DFT results

Calculations on CdTe2 (Pa-3) (temperature: 600, bands: hse06, carriers: holes, doping: 19) with AMSET without the carriers' screening of phonons (r2SCAN's bands fitted to HSE06's, with spin-orbit coupling) yield a Seebeck coefficient calculated with AMSET at 600 K and a hole concentration of 10¹⁹ cm⁻³ of 400 μV K⁻¹, a (S²σ)_max for hole doping (AMSET, T = 600 K) of 25.6 μW/(cm K²), a peak thermoelectric power factor (PF) for holes along the most favorable axis calculated with AMSET at 600 K of 25.6 μW/(cm K²), a p-type power factor anisotropy at 600 K (AMSET, best-axis peak over worst-axis value at the same doping) of 1.0 and a ZT_max (p-type, T = 600 K, κ_ph assumed) of 0.87.
Calculations on AgThNTe (P4/nmm) (temperature: 600, bands: hse06, carriers: holes, doping: 19) with AMSET without the carriers' screening of phonons (r2SCAN's bands fitted to HSE06's, with spin-orbit coupling) yield a Seebeck coefficient calculated with AMSET at 600 K and a hole concentration of 10¹⁹ cm⁻³ of 240 μV K⁻¹, a (S²σ)_max for hole doping (AMSET, T = 600 K) of 4.7 μW/(cm K²), a peak thermoelectric power factor (PF) for holes along the most favorable axis calculated with AMSET at 600 K of 5.7 μW/(cm K²), a p-type power factor anisotropy at 600 K (AMSET, best-axis peak over worst-axis value at the same doping) of 2.1 and a ZT_max (p-type, T = 600 K, κ_ph assumed) of 0.19.
Calculations on Ca6Sn2NH (Fm-3m) (temperature: 600, bands: hse06, carriers: holes, doping: 19) with AMSET without the carriers' screening of phonons (r2SCAN's bands fitted to HSE06's, with spin-orbit coupling) yield a Seebeck coefficient calculated with AMSET at 600 K and a hole concentration of 10¹⁹ cm⁻³ of 417 μV K⁻¹, a (S²σ)_max for hole doping (AMSET, T = 600 K) of 25.5 μW/(cm K²), a peak thermoelectric power factor (PF) for holes along the most favorable axis calculated with AMSET at 600 K of 25.5 μW/(cm K²), a p-type power factor anisotropy at 600 K (AMSET, best-axis peak over worst-axis value at the same doping) of 1.0 and a ZT_max (p-type, T = 600 K, κ_ph assumed) of 0.89.
With AMSET without the carriers' screening of phonons (r2SCAN's bands fitted to HSE06's, with spin-orbit coupling), we obtain for TlCu2VTe4 (Cc) (temperature: 600, bands: hse06, carriers: holes, doping: 19) a Seebeck coefficient calculated with AMSET at 600 K and a hole concentration of 10¹⁹ cm⁻³ of 405 μV K⁻¹, a (S²σ)_max for hole doping (AMSET, T = 600 K) of 7.9 μW/(cm K²), a peak thermoelectric power factor (PF) for holes along the most favorable axis calculated with AMSET at 600 K of 10.0 μW/(cm K²), a p-type power factor anisotropy at 600 K (AMSET, best-axis peak over worst-axis value at the same doping) of 1.8 and a ZT_max (p-type, T = 600 K, κ_ph assumed) of 0.33.
Calculations on CaSb2Te4 (R-3m) (temperature: 600, bands: hse06, carriers: holes, doping: 19) with AMSET without the carriers' screening of phonons (r2SCAN's bands fitted to HSE06's, with spin-orbit coupling) yield a Seebeck coefficient calculated with AMSET at 600 K and a hole concentration of 10¹⁹ cm⁻³ of 283 μV K⁻¹, a (S²σ)_max for hole doping (AMSET, T = 600 K) of 4.1 μW/(cm K²), a peak thermoelectric power factor (PF) for holes along the most favorable axis calculated with AMSET at 600 K of 5.6 μW/(cm K²), a p-type power factor anisotropy at 600 K (AMSET, best-axis peak over worst-axis value at the same doping) of 5.2 and a ZT_max (p-type, T = 600 K, κ_ph assumed) of 0.21.
Calculations on Cu4MgNb2Te8 (C222) (temperature: 600, bands: hse06, carriers: holes, doping: 19) with AMSET without the carriers' screening of phonons (r2SCAN's bands fitted to HSE06's, with spin-orbit coupling) yield a Seebeck coefficient calculated with AMSET at 600 K and a hole concentration of 10¹⁹ cm⁻³ of 403 μV K⁻¹, a (S²σ)_max for hole doping (AMSET, T = 600 K) of 15.0 μW/(cm K²), a peak thermoelectric power factor (PF) for holes along the most favorable axis calculated with AMSET at 600 K of 21.9 μW/(cm K²), a p-type power factor anisotropy at 600 K (AMSET, best-axis peak over worst-axis value at the same doping) of 5.0 and a ZT_max (p-type, T = 600 K, κ_ph assumed) of 0.66.
With AMSET without the carriers' screening of phonons (r2SCAN's bands fitted to HSE06's, with spin-orbit coupling), we obtain for AgAlGeSe4 (I-4) (temperature: 600, bands: hse06, carriers: holes, doping: 19) a Seebeck coefficient calculated with AMSET at 600 K and a hole concentration of 10¹⁹ cm⁻³ of 576 μV K⁻¹, a (S²σ)_max for hole doping (AMSET, T = 600 K) of 13.1 μW/(cm K²), a peak thermoelectric power factor (PF) for holes along the most favorable axis calculated with AMSET at 600 K of 14.1 μW/(cm K²), a p-type power factor anisotropy at 600 K (AMSET, best-axis peak over worst-axis value at the same doping) of 1.3 and a ZT_max (p-type, T = 600 K, κ_ph assumed) of 0.63.
Calculations on Cd2Ni3O8 (C2/m) (temperature: 600, bands: hse06, carriers: holes, doping: 19) with AMSET without the carriers' screening of phonons (r2SCAN's bands fitted to HSE06's, with spin-orbit coupling) yield a Seebeck coefficient calculated with AMSET at 600 K and a hole concentration of 10¹⁹ cm⁻³ of 551 μV K⁻¹, a (S²σ)_max for hole doping (AMSET, T = 600 K) of 7.1 μW/(cm K²), a peak thermoelectric power factor (PF) for holes along the most favorable axis calculated with AMSET at 600 K of 11.6 μW/(cm K²), a p-type power factor anisotropy at 600 K (AMSET, best-axis peak over worst-axis value at the same doping) of 6.8 and a ZT_max (p-type, T = 600 K, κ_ph assumed) of 0.37.
With AMSET without the carriers' screening of phonons (r2SCAN's bands fitted to HSE06's, with spin-orbit coupling), we obtain for MgHg3Te4 (P-43m) (temperature: 600, bands: hse06, carriers: holes, doping: 19) a Seebeck coefficient calculated with AMSET at 600 K and a hole concentration of 10¹⁹ cm⁻³ of 370 μV K⁻¹, a (S²σ)_max for hole doping (AMSET, T = 600 K) of 10.6 μW/(cm K²), a peak thermoelectric power factor (PF) for holes along the most favorable axis calculated with AMSET at 600 K of 10.6 μW/(cm K²), a p-type power factor anisotropy at 600 K (AMSET, best-axis peak over worst-axis value at the same doping) of 1.0 and a ZT_max (p-type, T = 600 K, κ_ph assumed) of 0.45.